## alpha-plumbous fluoride (space group Pnma), (001) face, d_slab = 15.7 Å
AM05 results
E_vac − E_VBM: 6.27 eV

## SiH (space group P-3m1), sheet, 2 layers
r2SCAN results
E_vac − E_VBM: 5.27 eV

## hexagonal diamond (carbon), (10-11) face, hydrogen-terminated film, 4.8 Å thick
optB88-vdW results
E_vac − E_VBM: 4.19 eV

## SiSn (space group P6_3mc), (11-20) face, hydrogen-terminated film, 6.3 Å thick
r2SCAN results
E_vac − E_VBM: 5.20 eV

## AsIn2Sb (space group R3m), (11-20) face, d_slab = 11.2 Å
PBE+D3(BJ) results
E_vac − E_VBM: 4.58 eV

## ScAlN2 (space group P4/mmm), (110) surface, 15.0 Å film
LDA results
E_vac − E_VBM: 3.93 eV

## zinc-blende aluminium nitride, (110) face, d_slab = 12.4 Å
RPBE results
E_vac − E_VBM: 5.45 eV
experiment: AlN (P63mc): ionisation energy = 9.5 eV (air-exposed epitaxial film, unchanged after sputter and anneal, synchrotron ARUPS)

## In2SSe (space group R3m), two-dimensional crystal, number of layers: 1
LDA results
remark: doubtful
E_vac − E_VBM: 6.45 eV

## 3C-carborundum (space group F-43m), (110) face, hydrogen-terminated film, 12.3 Å thick
r2SCAN results
E_vac − E_VBM: 5.29 eV

## zinc-blende HgSe (space group F-43m), (110) surface, 15.5 Å film
PBE results
E_vac − E_VBM: 5.29 eV
experiment: HgSe (F-43m): ionisation energy = 5.8 eV (photoelectric threshold)

## InN (indium mononitride), (10-10)-oriented film, roughly 12 Å in thickness, outermost In sites occupied by Al
PBE results
E_vac − E_VBM: 5.16 eV

## Ca4PAsI2 (space group C2/m), (010) surface, 4.4 Å film
PBE results
E_vac − E_VBM: 4.02 eV

## Al4As5Ga (space group R3m), (11-20) face, d_slab = 8.1 Å
PBE results
E_vac − E_VBM: 5.28 eV

## K3P (tripotassium phosphide) (space group P6_3/mmc), (0001) face, d_slab = 19.4 Å
RPBE results
E_vac − E_VBM: 1.97 eV

## MgSbS3, sheet
r2SCAN results
E_vac − E_VBM: 6.63 eV

## Rb2PtI6 (space group Fm-3m), (111) surface, 6.4 Å film
PBEsol results
E_vac − E_VBM: 5.47 eV

## wurtzite indium monoantimonide, (11-20) face, d_slab = 4.7 Å
LDA results
E_vac − E_VBM: 5.19 eV
experiment: InSb (F-43m): ionisation energy = 4.9 eV

## B3P2Sb (space group P3m1), (11-20) face, d_slab = 8.5 Å
PBE results
E_vac − E_VBM: 4.93 eV

## orthorhombic tridymite (silicon(IV) oxide) (space group C222_1), (110) face, d_slab = 8.7 Å
LDA results
E_vac − E_VBM: 8.57 eV
experiment: SiO2 (amorphous): ionisation energy = 9.4 eV

## HfO4Sn (space group Cmmm), (010) face, d_slab = 6.8 Å
PBEsol results
E_vac − E_VBM: 7.60 eV

## Al2GaN3, (010)-oriented film, parent-cubic {110} orientation, thickness of about 14 Å, with replacement of the outermost aluminum by indium
PBE results
E_vac − E_VBM: 4.52 eV

## c-boron nitride, (110) face, d_slab = 9.0 Å
PBE results
E_vac − E_VBM: 6.65 eV

## 1T-hafnium(IV) sulfide (space group P-3m1), two-dimensional crystal, 2 layers thick
LAK results
E_vac − E_VBM: 6.81 eV

## MoSe4W (space group Pmma), two-dimensional crystal, number of layers: 1
LDA results
E_vac − E_VBM: 5.46 eV

## wurtzite magnesium monosulfide, (10-10) face, d_slab = 10.5 Å
r2SCAN results
E_vac − E_VBM: 6.60 eV

## AlGaP2 (space group R3m), (11-20) face, d_slab = 9.7 Å
WC results
E_vac − E_VBM: 5.37 eV

## GaIn4Sb5 (space group R3m), (11-20) face, d_slab = 7.0 Å
PBE+D3(BJ) results
E_vac − E_VBM: 4.60 eV

## MoS2Se2W (space group Pm), two-dimensional crystal, 2 layers thick
r²SCAN+D3(BJ) results
E_vac − E_VBM: 5.37 eV

## PS3Zn (space group C2/m), two-dimensional crystal, number of layers: 1
PBE+D3(BJ) results
E_vac − E_VBM: 6.01 eV

## Si (elemental silicon), (111) face, hydrogen-terminated film, 12.6 Å thick
HSEsol results
E_vac − E_VBM: 5.18 eV

## Al2GaP3 (space group Imm2), (010) face, d_slab = 11.6 Å
PBEsol results
E_vac − E_VBM: 5.55 eV

## MoS4W, two-dimensional crystal, biaxial strain ε_∥ = +2%
HSE06 results
E_vac − E_VBM: 6.16 eV